First-principles data

r²SCAN with HSE06 band edges run on tetragonal zirconia, iron interstitial defect, under the most favourable growth conditions for the dopant, Δμ_Fe = 0 eV relative to the elemental phase (remark: a lower state may be missing; not checked against measurements) finished: formation energy with Fermi level in mid gap = 2.04 eV
rev-vdW-DF2 with HSE06 band edges run on alpha-silicon nitride (P31c), silicon-site beryllium, Wyckoff 6c, CN = 4 (N), d_avg = 1.73 Å, μ_i = μ_i(elemental phase) (remark: not checked against measurements) finished: formation energy with Fermi level in mid gap = 0.41 eV, most stable charge with Fermi level in mid gap = -2 e
rev-vdW-DF2 with HSE06 band edges run on alpha-quartz GeO2 (P3121), interstitial B, with the pure elements as reservoirs (remark: a lower state may be missing; not converged with the cell's size; the guest may have taken a host atom's site; not checked against measurements) finished: formation energy with Fermi level in mid gap = -2.07 eV, most stable charge with Fermi level in mid gap = 1 e
r²SCAN with HSE06 band edges run on Aurivillius-phase SrBi2Ta2O9 (Cmc21), Ga on Bi's site, with the pure elements as reservoirs (remark: not checked against measurements) finished: formation energy with Fermi level in mid gap = -0.44 eV, most stable charge with Fermi level in mid gap = 0.00 e
r²SCAN with HSE06 band edges run on ferroelectric LiNbO3 (R3c), interstitial Si, with the pure elements as reservoirs (remark: a lower state may be missing; the guest may have taken a host atom's site; not checked against measurements) finished: formation energy with Fermi level in mid gap = -5.04 eV, most stable charge with Fermi level in mid gap = 4 e
HSE06 run on ZB indium arsenide, indium-site iridium, μ_i = μ_i(pure element) for every species (remark: a hybrid suits this metal reservoir poorly; not checked against measurements) finished: formation energy with Fermi level in mid gap = 1.97 eV, most stable charge with Fermi level in mid gap = 1 e, formation energy with Fermi level at valence band top (charge +2) = 1.68 eV, formation energy with Fermi level at valence band top (charge +1) = 1.75 eV, formation energy with Fermi level at valence band top (charge 0) = 2.17 eV
r²SCAN with HSE06 band edges run on tetragonal rutile tin dioxide, tin-site antimony, μ_i = μ_i(pure element) for every species (remark: not checked against measurements) finished: formation energy with Fermi level in mid gap = -0.24 eV, most stable charge with Fermi level in mid gap = 1 e
rev-vdW-DF2 with HSE06 band edges run on Cu2O (Pn-3m), interstitial F, with the pure elements as reservoirs (remark: a lower state may be missing; not checked against measurements) finished: formation energy with Fermi level in mid gap = -1.70 eV, most stable charge with Fermi level in mid gap = -1 e
r²SCAN with HSE06 band edges run on ordered Sc0.125Al0.875N (Cm), scandium-site germanium, ordered alloy, chemical potentials referenced to the elemental phases (remark: not checked against measurements) finished: formation energy with Fermi level in mid gap = 2.35 eV, most stable charge with Fermi level in mid gap = 1 e
r²SCAN with HSE06 band edges + a polaron self-interaction correction run on indium gallium zinc oxide (R3m), gallium-site lithium, μ_i = μ_i(pure element) for every species (remark: not checked against measurements) finished: formation energy with Fermi level in mid gap = 3.32 eV, most stable charge with Fermi level in mid gap = -1 e
r²SCAN with HSE06 band edges run on Al7BN8 (Cm), aluminum-site tantalum, ordered alloy, 4-fold N-coordinated 4b site, mean host bond length 1.90 Å, pure-element chemical potentials (remark: not checked against measurements) finished: formation energy with Fermi level in mid gap = 1.83 eV, most stable charge with Fermi level in mid gap = 2 e
r²SCAN with HSE06 band edges run on ordered In0.125Al0.875N (Cm), indium-site lead, ordered alloy, chemical potentials referenced to the elemental phases (remark: not checked against measurements) finished: formation energy with Fermi level in mid gap = 2.38 eV, most stable charge with Fermi level in mid gap = 1 e
HSE06 run on m-hafnium oxide, hafnium-site ruthenium, μ_i = μ_i(pure element) for every species (remark: a hybrid suits this metal reservoir poorly; not checked against measurements) finished: formation energy with Fermi level in mid gap = 8.81 eV, most stable charge with Fermi level in mid gap = -1 e, formation energy with Fermi level at valence band top (charge +2) = 6.68 eV, formation energy with Fermi level at valence band top (charge +1) = 7.16 eV, formation energy with Fermi level at valence band top (charge 0) = 8.94 eV, formation energy with Fermi level at valence band top (charge -1) = 11.66 eV
HSE06 run on 3C-gallium phosphide, phosphorus-site tin, μ_i = μ_i(pure element) for every species (remark: not checked against measurements) finished: formation energy with Fermi level in mid gap = 2.42 eV, most stable charge with Fermi level in mid gap = -1 e, formation energy with Fermi level at valence band top (charge +1) = 2.58 eV, formation energy with Fermi level at valence band top (charge 0) = 2.85 eV, formation energy with Fermi level at valence band top (charge -1) = 3.54 eV
HSE06 run on ordered Hf0.5Zr0.5O2 (Cmmm), oxygen-site silicon, site 4g, 1 × Hf + 2 × Zr, mean distance 2.10 Å, all Δμ = 0 relative to the elemental phases (remark: an unsure finite-size correction; not checked against measurements) finished: formation energy with Fermi level in mid gap = 3.50 eV, most stable charge with Fermi level in mid gap = 6 e, formation energy with Fermi level at valence band top (charge +6) = -12.46 eV
r²SCAN+rVV10 with HSE06 band edges run on α-GeTe (R3m), Zr on Ge's site, with the pure elements as reservoirs (remark: not checked against measurements) finished: formation energy with Fermi level in mid gap = -1.03 eV, most stable charge with Fermi level in mid gap = 2 e
HSE06 run on antimonselite (antimony selenide), antimony-site phosphorus, Wyckoff 4c, CN = 6 (Se), d_avg = 2.95 Å, μ_i = μ_i(elemental phase) (remark: not checked against measurements) finished: formation energy with Fermi level in mid gap = 0.76 eV, most stable charge with Fermi level in mid gap = 0.00 e, formation energy with Fermi level at valence band top (charge +2) = 0.15 eV, formation energy with Fermi level at valence band top (charge 0) = 0.76 eV, formation energy with Fermi level at valence band top (charge -2) = 3.38 eV
r²SCAN with HSE06 band edges run on 4H-SiC (P63mc), Ta on C's site, on the 2a site with 4 Si neighbours at a mean 1.89 Å, with the pure elements as reservoirs (remark: not converged with the cell's size; not checked against measurements) finished: formation energy with Fermi level in mid gap = 8.75 eV, most stable charge with Fermi level in mid gap = 1 e
rev-vdW-DF2 with HSE06 band edges run on wurtzite indium nitride, indium-site arsenic, μ_i = μ_i(pure element) for every species (remark: an unsure finite-size correction; not checked against measurements) finished: formation energy with Fermi level in mid gap = -1.08 eV, most stable charge with Fermi level in mid gap = 2 e
r²SCAN with HSE06 band edges run on tetragonal barium titanate, ruthenium interstitial defect, μ_i = μ_i(pure element) for every species (remark: the perfect host is probably unstable at 0 K; a lower state may be missing; not checked against measurements) finished: formation energy with Fermi level in mid gap = 3.65 eV, most stable charge with Fermi level in mid gap = 3 e
HSE06 run on disilicon dinitride oxide (Cmc21), silicon-site ruthenium, μ_i = μ_i(pure element) for every species (remark: a hybrid suits this metal reservoir poorly; not checked against measurements) finished: formation energy with Fermi level in mid gap = 6.67 eV, most stable charge with Fermi level in mid gap = 0.00 e, formation energy with Fermi level at valence band top (charge +1) = 5.21 eV, formation energy with Fermi level at valence band top (charge 0) = 6.67 eV, formation energy with Fermi level at valence band top (charge -1) = 10.25 eV, formation energy with Fermi level at valence band top (charge -2) = 15.32 eV
rev-vdW-DF2 with HSE06 band edges run on alpha-gallium oxide (R-3c), gallium-site carbon, μ_i = μ_i(pure element) for every species (remark: not checked against measurements) finished: formation energy with Fermi level in mid gap = 3.19 eV, most stable charge with Fermi level in mid gap = 1 e
rev-vdW-DF2 with HSE06 band edges run on 2H-WSe2 (P63/mmc), Ni on W's site, with the pure elements as reservoirs (remark: not checked against measurements) finished: formation energy with Fermi level in mid gap = 3.31 eV, most stable charge with Fermi level in mid gap = -1 e
HSE06 run on zinc-blende GaAs (F-43m), Mg on Ga's site, with the pure elements as reservoirs (remark: not checked against measurements) finished: formation energy with Fermi level in mid gap = 0.17 eV, most stable charge with Fermi level in mid gap = -1 e, formation energy with Fermi level at valence band top (charge -1) = 0.85 eV